amorphous indium gallium zinc oxide with an atomic ratio of In:Ga:Zn = 2:1:3, Zn atom (bonded to 4 O; to 5 O without the defect; 2.11 Å from the defect) at an O vacancy (charge +2; the missing O was bonded to 1 In, 1 Ga and 2 Zn; nearest metals Zn at 2.1 Å, Zn at 2.1 Å, In at 2.4 Å, Ga at 2.6 Å and In at 3.0 Å) by LAK on r2SCAN geometries (remark: such values missed their lab check; a learned potential made the glass) -> ⁶⁷Zn NMR quadrupolar coupling parameter C_Q -25.9 MHz
ZnInGaO₄ (R3m), Au on the Ga site (Au_Ga), ordered supercell, charge state 0, isotropic average by PBEsol (partly with r2SCAN force constants) + T-matrix and Boltzmann transport (remark: the same calculation in r2SCAN missed its lab check; the real, disordered material conducts heat much less well) -> concentration of defects at which the phonon thermal conductivity at room temperature falls by 10% 1.6e+19 per cm³, concentration of defects at which the phonon thermal conductivity at room temperature falls by 50% 3.3e+20 per cm³